Simulation summary

Calculations on Ta on Mo's site beside O on S's site in free-standing monolayer 2H-MoS2 with rev-vdW-DF2 yield a favored charge state with the Fermi energy at the gap centre of -1 e.

Calculations on interstitial Si inside the layer in free-standing monolayer 2H-WSe2 with rev-vdW-DF2 yield a favored charge state with the Fermi energy at the gap centre of 0.00 e.

With r2SCAN+rVV10, we obtain for Al on Mo's site in free-standing monolayer 2H-MoSe2 a favored charge state with the Fermi energy at the gap centre of 0.00 e.

With HSE06, we obtain for an extra Pd atom on the surface of free-standing pentagonal monolayer PdSe₂ a favored charge state with the Fermi energy at the gap centre of 0.00 e, a maximum stable charge state of 1 e and a most negative thermodynamically stable charge of -1 e.

Calculations on a vanadium atom replacing one tungsten atom in a freestanding 2H-phase WS₂ monolayer biaxially stretched by 2% with r2SCAN+rVV10 yield a favored charge state with the Fermi energy at the gap centre of -1 e.

With HSE06, we obtain for isolated Sc adatom on an unsupported hBN monolayer a favored charge state with the Fermi energy at the gap centre of 0.00 e, a maximum stable charge state of 1 e and a most negative thermodynamically stable charge of -1 e.

Calculations on Nb_Mo defect in a free-standing 2H-MoTe₂ monolayer with HSE06 yield a favored charge state with the Fermi energy at the gap centre of -1 e, a maximum stable charge state of 0.00 e and a most negative thermodynamically stable charge of -1 e.